PBEsol gives MgSiF6 (magnesium hexafluorosilicate) (space group Fm-3m, #225) a lowest ω_opt(Γ) (< 0 if imaginary) of -47.49 cm-1, an ε∞ (isotropic average) of 1.855, a zero-frequency electronic refractive index (directional average) of 1.362 and a signed birefringence (nε − nω) of 0.000. PBEsol predicts that Al4ScN5 (space group I-4m2, #119) has a lowest ω_opt(Γ) (< 0 if imaginary) of 142.8 cm-1, an average lattice thermal conductivity at 300 K of 94.68 W m-1 K-1, a basal-plane (⊥ c) lattice thermal conductivity at T = 300 K of 121.2 W m-1 K-1 and a Tr(κL)/3 at 300 K with zero isotopic mass variance of 94.77 W m-1 K-1.